Calculated properties

Q: What does DFT-PBEsol give for Hg$_4$SeTe$_3$ in R$\bar{3}$m, #166?
A: The G$_{Hill}$ is 22.77 GPa, the VRH Young's modulus is 61.71 GPa, the elastic stiffness coefficient c$_{33}$ is 90.51 GPa, the elastic stiffness coefficient c$_{44}$ is 33.87 GPa, the polycrystalline transverse sound velocity is 1.503 km/s and the elastic Debye temperature θ$_D$ is 169.8 K.

Q: What does PET-OMat-S (machine-learned potential) give for rocksalt thallium monoiodide?
A: The G$_{Hill}$ is 5.69 GPa, the VRH Young's modulus is 14.97 GPa, the elastic stiffness coefficient c$_{11}$ is 32.35 GPa, the elastic stiffness coefficient c$_{12}$ is 4.13 GPa, the elastic stiffness coefficient c$_{44}$ is 2.77 GPa and the ν$_H$ is 0.316.